{"compound": "Hf2Co2In", "space_group": "Immm", "method": "r²SCAN", "bare Drude plasma energy [eV]": 3.40, "minimum Drude plasma frequency over polarization directions [eV]": 2.70, "energy of the lowest-lying plasmon [eV]": 14.74, "percentage of solar radiation absorbed by an opaque slab [%]": 43, "visible transmittance T_vis at a film thickness of 10 nm [%]": 23, "energy width ΔE of the hyperbolic window [eV]": 0.00}
{"compound": "Ca2Au4ZnSn3", "space_group": "P-4m2", "method": "r²SCAN", "bare Drude plasma energy [eV]": 5.24, "energy of the lowest-lying plasmon [eV]": 11.15, "LSPR quality factor −ε′/ε″ (λ = 633 nm)": 0.22, "percentage of solar radiation absorbed by an opaque slab [%]": 37, "visible transmittance T_vis at a film thickness of 10 nm [%]": 28, "energy width ΔE of the hyperbolic window [eV]": 0.00}